hexagonal NbSi2 in #180, Co impurity, rich limits set by the pure elements or spontaneous vacancies, ignoring other compounds
functional: r2SCAN
remark: this method missed its lab check
equilibrium activation energy of diffusion by Si vacancies, from its most stable site (Nb-rich): 2.20 eV
equilibrium activation energy of diffusion by Si vacancies, from its most stable site (Si-rich): 3.52 eV

orthorhombic IrSi in #62, Ga impurity, rich limits set by the pure elements or spontaneous vacancies, ignoring other compounds
functional: r2SCAN
remark: this method missed its lab check
equilibrium activation energy of diffusion by Si vacancies, from its most stable site (Ir-rich): 3.07 eV
equilibrium activation energy of diffusion by Si vacancies, from its most stable site (Si-rich): 5.62 eV

orthorhombic ZrSi2 in #63, Zn impurity, rich limits set by the pure elements or spontaneous vacancies, ignoring other compounds
functional: r2SCAN
remark: this method missed its lab check
equilibrium activation energy of diffusion by Si vacancies, from its most stable site (Zr-rich): 1.48 eV
equilibrium activation energy of diffusion by Si vacancies, from its most stable site (Si-rich): 2.27 eV